Computed values

Task: estimate the r²SCAN+rVV10 result for Bi2 Sb1 Te3 (space group P-3m1).
Answer: net spin moment 0.00 μB/atom

Task: estimate the DFT-r2SCAN result for Er4 P3 Te1 (space group P63/mmc) (remark: 4f moments left out).
Answer: net spin moment 0.00 μB/atom

Task: estimate the r²SCAN+rVV10 result for Ba1 Bi1 Ca1 (space group I4/mmm).
Answer: net spin moment 0.07 μB/atom

Q: What does DFT-HSE06 give for As1 Bi1 Mg2 O6 (space group Cmcm)?
A: The net spin moment is 0.00 μB/atom.

Task: estimate the DFT-r2SCAN result for iseite (Mn2Mo3O8).
Answer: net spin moment 0.00 μB/atom

Task: estimate the DFT-r2SCAN result for Ba1 Fe1 Ho2 S5 (space group I4/mcm) (remark: 4f moments left out; the magnetic order is undecided).
Answer: net spin moment 0.44 μB/atom

Task: estimate the DFT-r2SCAN result for Ba6 N2 Sb1 Sn1 (space group P-6m2).
Answer: net spin moment 0.09 μB/atom

Task: estimate the r²SCAN+rVV10 result for S3 Sn1 Tl1 (space group P-1).
Answer: net spin moment 0.00 μB/atom

Q: What does DFT-r2SCAN give for Mn3 Ni5 (space group P4/mmm)?
A: The net spin moment is 0.74 μB/atom.

Q: What does DFT-HSE06 give for ordered Ge0.125Si0.875O2 (space group P3121)?
A: The net spin moment is 0.00 μB/atom.

Q: What does r²SCAN+rVV10 give for CoPSe (cobalt phosphoselenide) (space group Pbca)?
A: The net spin moment is 0.00 μB/atom.

Task: estimate the DFT-r2SCAN result for Gd2AgIn3 (space group Pmm2).
Answer: net spin moment 0.00 μB/atom

Q: What does DFT-r2SCAN give for Al5 Au3 Y2 (space group Ibam)?
A: The net spin moment is 0.00 μB/atom.

Q: What does r²SCAN+rVV10 give for Cd2 Rh1 Tb1 (space group Cmcm) (remark: 4f moments left out)?
A: The net spin moment is 0.00 μB/atom.

Q: What does r²SCAN+rVV10 give for double perovskite Ba2LuSbO6?
A: The net spin moment is 0.00 μB/atom.

Task: estimate the DFT-HSE06 result for Ruddlesden-Popper barium orthostannate (space group I4/mmm).
Answer: net spin moment 0.00 μB/atom

Task: estimate the DFT-r2SCAN result for Mo2 Nb3 Ru1 (space group P4/mmm).
Answer: net spin moment 0.00 μB/atom

Task: estimate the r²SCAN+U result for denningite-type MnTe2O5.
Answer: net spin moment 0.00 μB/atom

Q: What does DFT-r2SCAN give for Ir4 Mg1 Sc3 (space group Im-3m)?
A: The net spin moment is 0.00 μB/atom.

Task: estimate the DFT-r2SCAN result for Ce1 Cu1 Sb2 (space group P4/nmm) (remark: the magnetic order is undecided).
Answer: net spin moment 0.00 μB/atom

Task: estimate the DFT-r2SCAN result for Ni1 Y1 Zn1 (space group Pnma).
Answer: net spin moment 0.00 μB/atom

Task: estimate the DFT-r2SCAN result for GaSi (space group F-43m).
Answer: net spin moment 0.00 μB/atom

Task: estimate the DFT-r2SCAN result for Au3 Cs2 K5 (space group Cmc21).
Answer: net spin moment 0.00 μB/atom

Task: estimate the r²SCAN0 result for Hf7 O16 W1 (space group Fm-3m).
Answer: net spin moment 0.00 μB/atom